Simulation summary

crystal	space group	system	theory	remark	result
ReOF4	C2/c	(100) surface, ending in half a plane of F over F, 2 F, Re, OF, Re and OF	r2SCAN+rVV10	-	surface formation energy 0.14 J/m^2
orthorhombic Ba2SiO4	Pnma	N on O's site, site 4c at 0.49 0.25 0.58	HSE06 hybrid DFT	-	zero-phonon line for electron capture in charge state 0 3.73 eV; dFC (electron capture, initial charge state 0) 1.21 eV; mean phonon energy ħω for electron capture at q = 0 59 meV; lower limit of the Huang-Rhys parameter for electron capture at q = 0 20.4; classical barrier for nonradiative electron capture in the 0 charge state 1.32 eV; vertical emission energy for radiative electron capture by the 0 state 2.52 eV
wurtzite AlN	P63mc, no. 186	yttrium substituting for aluminum next to carbon substituting for nitrogen	PBE0	-	(0/+3) level relative to the valence band maximum 1.00 eV; acceptor ionization energy (−1/0) 2.86 eV
Rh3Bi2S2	C2/m	neutral Bi vacancy, site 4i at 0.49 0 0.22, Bi-rich	r2SCAN meta-GGA	-	unrelaxed E_form 1.87 eV; net magnetic moment change Δμ 0.0 μB
Pt2TlSe3	P-3m1, no. 164	nitrogen substituting for selenium, at the defect's most favorable μ limit	r2SCAN with HSE06 band edges	-	E_form (EF at midgap) 3.27 eV
ZrCaO3	R-3c, no. 167	(10-11) surface plane, top layer CaO, then O and, on the other side, top layer O, then Zr	r2SCAN meta-GGA	-	avg. surface energy γs 1.60 J/m^2; occupied surface-state level above the bulk VBM 0.44 eV; mean direction-averaged surface stress (tensile positive) -0.6 N/m
ZnGaInO4	P2/m, no. 10	gallium vacancy defect next to tin substituting for indium, ordered arrangement of the alloy atoms	PBE0	Sn_In–v_Ga(+3) can rearrange into a lower defect; the host may rearrange around Sn_In–v_Ga(+3); Sn_In–v_Ga(+2) can rearrange into a lower defect; the host may rearrange around Sn_In–v_Ga(+2)	(+2/+3) level relative to the valence band maximum 0.80 eV
La2Si2O7	P1, no. 1	aluminum substituting for silicon, Wyckoff position 1a (0.58, 0.44, 0.36)	r2SCAN with HSE06 band edges	-	emission linewidth at 300 K for electron capture by the 0 charge state 0.73 eV
Mn2Ge	P63/mmc, no. 194	(0001) surface plane, top layer a half-occupied layer of Mn, then MnGe and Mn	r2SCAN meta-GGA	-	avg. surface energy γs 1.22 J/m^2; mean direction-averaged surface stress (tensile positive) 0.8 N/m
cubic Y2O3	-	zirconium substituting for yttrium next to silicon substituting for yttrium	HSE06 hybrid DFT	shallow levels aren't counted	highest stable charge state q_max 3 e; lowest stable charge state q_min -2 e
chalcopyrite MgSiAs2	-	arsenic interstitial	HSE06 hybrid DFT	-	(+1/+2) level relative to the valence band maximum 0.21 eV; (+1/+2) level's depth below the conduction band minimum 1.60 eV; (0/+1) level relative to the valence band maximum 0.88 eV; donor ionization energy (0/+1) 0.93 eV; acceptor ionization energy (−1/0) 1.00 eV; (−1/0) level's depth below the conduction band minimum 0.81 eV
low quartz (SiO2)	-	hydrogen interstitial next to hafnium substituting for silicon	PBE0	-	E_bind (Hf_Si× + H_i• ⇌ (Hf_Si-H_i)•, energy cost of separating the pair) 0.27 eV; E_bind (Hf_Si× + H_i′ ⇌ (Hf_Si-H_i)′, energy cost of separating the pair) 0.78 eV
Ga2Sr3P4	C2/c, no. 15	(1 1 0) surface plane, top layer GaP, then Sr, from the bulk band edges	HSE06 hybrid DFT	-	ionisation energy 3.92 eV
diamond cubic Si	Fd-3m, no. 227	selenium on a lattice site next to antimony on a lattice site	HSE06 hybrid DFT	-	(+1/+2) level relative to the valence band maximum 0.02 eV; (+1/+2) level's depth below the conduction band minimum 1.12 eV; (0/+1) level relative to the valence band maximum 1.02 eV; donor ionization energy (0/+1) 0.12 eV
R-Nb2O5	C2/m, no. 12	molybdenum substituting for niobium	r2SCAN with HSE06 band edges	further charges may be stable	(0/+1) level relative to the valence band maximum 2.80 eV; donor ionization energy (0/+1) 0.92 eV
NiMgAgF6	C2/c, no. 15	(0 0 1) surface plane, top layer a half-occupied layer of Ag, then 3 F, from the bulk band edges	r2SCAN+U	-	ionisation energy 7.36 eV
K2SnBi	Pbcm	(010) surface, ending in K over Bi	r2SCAN+rVV10	-	surface formation energy 0.39 J/m^2
Ca3Ge2P4	P21/c, no. 14	germanium vacancy defect, 4e site at (0.21, 0.63, 0.03), most favorable growth conditions for the defect	r2SCAN with HSE06 band edges	-	defect formation energy ΔHD,q (q = +2, EF = EV) 0.33 eV; defect formation energy ΔHD,q (q = 0, EF = EV) 1.50 eV; defect formation energy ΔHD,q (q = -3, EF = EV) 4.96 eV; defect formation energy ΔHD,q (q = -4, EF = EV) 6.39 eV
wurtzite GaN	P63mc, no. 186	tin substituting for gallium next to sulfur substituting for nitrogen	HSE06 hybrid DFT	at or just beyond a band edge in HSE06	(0/+1) level relative to the valence band maximum 3.24 eV; donor ionization energy (0/+1) -0.04 eV
C3H6MnN4O4	Pca21, no. 29	(1 0 0) surface plane, top layer a half-occupied layer of H, then O, from the bulk band edges	r2SCAN+rVV10	-	E_vac − E_CBM 2.13 eV
ZnDy2S4	Pnma, no. 62	nitrogen substituting for sulfur, 4c position, (x, y, z) = (0.41, 0.25, 0.27)	r2SCAN with HSE06 band edges	-	number of unpaired electrons in the +2 charge state 1; number of unpaired electrons in the +1 charge state 0.00; number of unpaired electrons in the -1 charge state 0.00
FeMn2Ge3	Cmmm, no. 65	(0 0 1) surface plane, top layer a half-occupied layer of Ge, then Mn2FeGe	r2SCAN meta-GGA	-	azimuthally averaged tensile surface stress 0.5 N/m
alpha-As2Te3	-	arsenic vacancy defect, most favourable growth environment for this defect, position 4i, (x, y, z) = (0.12, 0, 0.44)	r2SCAN+rVV10 with HSE06 band edges	From another starting structure this defect rearranged the whole cell, so a lower form exists, its energies are upper limits, and its levels may be wrong	E_form (EF at midgap) 0.84 eV
Sn3Co2Te3	R-3, no. 148	(01-12) surface plane, top layer 2 Sn, then 2 Te, from the bulk band edges	HSE06 hybrid DFT	-	ionisation energy 4.82 eV
CdMgSe2	P3m1, no. 156	selenium-on-cadmium antisite, at the defect's most favorable μ limit	r2SCAN+rVV10 with HSE06 band edges	further charges may be stable	E_form (EF at midgap) 1.75 eV
hexagonal MgRbF3	-	hydrogen interstitial	r2SCAN with HSE06 band edges	-	(−1/+1) level relative to the valence band maximum 6.71 eV; (−1/+1) level's depth below the conduction band minimum 2.59 eV
Pt3Ge2	Pnma, no. 62	(1 0 0) surface plane, top layer 2 Pt, then Ge and, on the other side, top layer Pt, then Ge	r2SCAN meta-GGA	-	avg. surface energy γs 1.36 J/m^2; mean direction-averaged surface stress (tensile positive) 1.3 N/m
YOF	Pnma, no. 62	oxygen-on-fluorine antisite	DD-RSH-CAM	-	acceptor ionization energy (−1/0) 3.04 eV; (−1/0) level's depth below the conduction band minimum 5.47 eV
monoclinic ZrO2	P21/c, no. 14	nitrogen substituting for oxygen next to nitrogen substituting for oxygen	HSE06 hybrid DFT	N_O–N_O(+6) may not be converged	E_bind (Fermi level at the host's own trapped hole's level, energy cost of separating the pair) -2.32 eV
GaSr6N	C2/m, no. 12	-	r2SCAN+rVV10	-	E_exf 48.9 meV Å⁻²; E_exf 317 meV per atom; density of states D(EF) of the free-standing layer 0.67 per eV per atom; monolayer WF 2.84 eV; monolayer total magnetic moment 0.67 μB per formula unit
InBiS3	Pnma, no. 62	lead substituting for bismuth, at the defect's most favorable μ limit	r2SCAN+rVV10 with HSE06 band edges	further charges may be stable	E_form (EF at midgap) 0.41 eV
Mn8N	I4/mmm, no. 139	(1 0 1) surface plane, top layer N, then 3 Mn	r2SCAN meta-GGA	-	workfunction 4.02 eV